Calculated properties

Task: estimate the r2SCAN with HSE06 band edges result for a F-for-O substitution in rhombohedral CaAl$_{2}$O(BO$_{3}$)$_{2}$ [R$\bar{3}$c] (6a (0, 0, 0.25)).
Answer: E(+/-) - E$_{VBM}$ 5.31 eV and E$_{CBM}$ - E(+/-) 1.27 eV

Q: What does r2SCAN+rVV10 with HSE06 band edges give for N on S's site in RbNaS [P4/nmm]?
A: The E(2+/+) - E$_{VBM}$ is 0.32 eV, the E$_{CBM}$ - E(2+/+) is 3.15 eV, the E(+/0) - E$_{VBM}$ is 1.15 eV, the E$_{CBM}$ - E(+/0) is 2.32 eV, the E(0/-) - E$_{VBM}$ is 2.84 eV and the E$_{CBM}$ - E(0/-) is 0.62 eV.

Q: What does r2SCAN with HSE06 band edges give for a Li-for-Be substitution in tetragonal Ag$_{2}$BeSiS$_{4}$ [I$\bar{4}$]?
A: The E(0/-) - E$_{VBM}$ is 0.21 eV and the E$_{CBM}$ - E(0/-) is 3.17 eV.

Q: What does r2SCAN+rVV10 with HSE06 band edges give for a Si vacancy in tetragonal Mg$_{2}$SnSiAs$_{4}$ [I$\bar{4}$]?
A: The E(2+/+) - E$_{VBM}$ is 0.13 eV, the E$_{CBM}$ - E(2+/+) is 1.76 eV, the E(+/0) - E$_{VBM}$ is 0.28 eV, the E$_{CBM}$ - E(+/0) is 1.61 eV, the E(0/2-) - E$_{VBM}$ is 1.48 eV and the E$_{CBM}$ - E(0/2-) is 0.41 eV.